DFT results

We ran harmonic transition-state theory on r2SCAN+rVV10//rev-vdW-DF2 on the step in which adsorbed NH3 and adsorbed F react to give adsorbed NH2 and adsorbed HF on N/Ti-terminated TiN(100) (remark: the same calculation in rev-vdW-DF2 missed its lab check on barriers; freeing the products takes more than this barrier; a lower minimum lies just before the saddle; a reactant or product has no intact minimum) and found that its 200 °C forward rate constant per site at unit coverages, log10(k/s⁻¹) is -5.6, its 300 °C forward rate constant per site at unit coverages, log10(k/s⁻¹) is -2.2 and its 400 °C forward rate constant per site at unit coverages, log10(k/s⁻¹) is 0.1.
When CHNH2* dissociation into NH2* + CH* on the nitrogen-terminated (10-11) surface of ε-TaN is calculated with harmonic transition-state theory on optB88-vdW//rev-vdW-DF2 (remark: the same calculation in rev-vdW-DF2 missed its lab check on barriers), the log10 k_fwd (s⁻¹) at 200 °C is 9.7, the log10 k_fwd (s⁻¹) at 300 °C is 10.3, the log10 k_fwd (s⁻¹) at 400 °C is 10.8 and the log10 of the reverse rate constant in s⁻¹ at 300 °C, per site at unit coverages is -4.4.
We ran harmonic transition-state theory on rev-vdW-DF2 on the elementary step CH2C(C)O* + * → CHC(C)O* + H* on Mo(110) (remark: this method missed its lab check on barriers) and found that its log10 k_fwd (s⁻¹) at 200 °C is 4.0, its log10 k_fwd (s⁻¹) at 300 °C is 5.5, its log10 k_fwd (s⁻¹) at 400 °C is 6.7 and its log10 of the reverse rate constant in s⁻¹ at 300 °C, per site at unit coverages is 4.9.
When the Ir(211) surface reaction Ir(acac)3* → Ir(CH3C(O)CC(CH3)O)(acac)2* + H* (acac: acetylacetonate) is calculated with harmonic transition-state theory on optB88-vdW//rev-vdW-DF2 (remark: the same calculation in rev-vdW-DF2 missed its lab check on barriers), the log10 k_fwd (s⁻¹) at 200 °C is 5.5, the log10 k_fwd (s⁻¹) at 300 °C is 6.7, the log10 k_fwd (s⁻¹) at 400 °C is 7.4, the log10 of the reverse rate constant in s⁻¹ at 300 °C, per site at unit coverages is -7.3 and the log10 of the reactive sticking coefficient at 300 °C is 0.0.
We ran harmonic transition-state theory on optB88-vdW//rev-vdW-DF2 on the reaction Nb(CH3)3* → Nb(CH3)2* + CH3* on Si-terminated NbSi2(10-12) (remark: the same calculation in rev-vdW-DF2 missed its lab check on barriers; the surface itself rearranges; an earlier saddle may be higher; only an estimate, as no saddle converged) and found that its log10 k_fwd (s⁻¹) at 200 °C is 10.7, its log10 k_fwd (s⁻¹) at 300 °C is 11.2 and its log10 k_fwd (s⁻¹) at 400 °C is 11.5.
We ran harmonic transition-state theory on optB88-vdW//rev-vdW-DF2 on Br atom transfer from adsorbed SiBrCl2 to the Si-terminated Mo3Si(110) surface, leaving SiCl2* (remark: the same calculation in rev-vdW-DF2 missed its lab check on barriers) and found that its log10 k_fwd (s⁻¹) at 200 °C is 10.3, its log10 k_fwd (s⁻¹) at 300 °C is 10.7, its log10 k_fwd (s⁻¹) at 400 °C is 11.0 and its log10 of the reverse rate constant in s⁻¹ at 300 °C, per site at unit coverages is 11.2.
When Si2H6* dissociation to SiH3SiH2* + H* over Br-precovered (8.8 nm⁻²), Si-terminated C54-TiSi2(111) (1.36 nm² cell) is calculated with harmonic transition-state theory on RPBE//rev-vdW-DF2 (remark: the surface itself rearranges; the layer has a lower arrangement that the search missed; the search may have missed a lower arrangement of the layer; may include a further rebuilding of the surface; the layer is metastable; the reactant is unbound in this method, so this means little), the log10 k_fwd (s⁻¹) at 200 °C is -10.9, the log10 k_fwd (s⁻¹) at 300 °C is -7.0 and the log10 k_fwd (s⁻¹) at 400 °C is -4.2.
We ran harmonic transition-state theory on optB88-vdW//rev-vdW-DF2 on the elementary step CH3CH2C* + * → CH3CHC* + H* on Ru(10-11) (remark: the same calculation in rev-vdW-DF2 missed its lab check on barriers) and found that its log10 k_fwd (s⁻¹) at 200 °C is 7.8, its log10 k_fwd (s⁻¹) at 300 °C is 8.7, its log10 k_fwd (s⁻¹) at 400 °C is 9.3 and its log10 of the reverse rate constant in s⁻¹ at 300 °C, per site at unit coverages is 8.2.